According to HSE06, TlOBr in No. 59 has a calculated band gap of 1.58 eV.
According to PBEsol, AcPt2Be2C in I4/mmm has a net moment of 0.00 μB per atom.
At the r2SCAN level, L12 NbZn<sub>3</sub> shows a resistivity at 300 K of a square wire 8 nm wide in r2SCAN of 31.9 μΩ cm.
At the r²SCANh level, AgSn2Se2I in R3m shows a net moment of 0.00 μB per atom.
At the a calculation of effective masses (r²SCAN on HSE06's structure, without spin-orbit coupling) level, alpha-LiFeO2-type lithium indate shows a hole mass in the lightest direction of 0.89 mₑ, a hole mass in the heaviest direction of 44.12 mₑ, a holes' distance to the next band at their edge of 0.20 eV, an electrons' least distance to the next band, among the states near their edge of 3.45 eV and a holes' least distance to the next band, among the states near their edge of 0.00 eV.
In experiments on PbI2 (P-3m1), the cohesive energy is 1.97 eV per atom. In experiments on PbI2 (hexagonal, layered, P-3m1), the density is 6.2 g/cm³. According to r²SCAN+rVV10, PbI<sub>2</sub> (lead diiodide) in No. 224 has a density of 4.41 g/cm³, an energy above competing phases of 299 meV/atom and a cohesive energy of 2.44 eV/atom.
According to r2SCAN, LiScS<sub>2</sub> in No. 166 (remark: without LO-TO splitting) has a top optical phonon of 371 cm⁻¹.
According to r2SCAN, AgPbMgF<sub>5</sub> in No. 2 has an electronic permittivity of 3.07, a lowest optical vibration at Γ of 23 cm⁻¹ and a highest vibration at Γ, with the longitudinal shift of 543 cm⁻¹.
At the r²SCAN+rVV10 level, RhZr<sub>3</sub>Te<sub>3</sub> in No. 176 (remark: the magnetic order is undecided) shows a net moment of 0.17 μB per atom.
According to PBE, Li3AuN4 in P-3m1, #164 has an energy of formation of -0.27 eV per atom.
According to PBEsol, LaAgAl<sub>4</sub>Ge<sub>2</sub> in No. 166 has a resistivity at 300 K of 19.3 μΩ cm.
According to r2SCAN, NaLi<sub>2</sub>PS<sub>4</sub> in No. 33 has a volume of 22.5 Å³ per atom.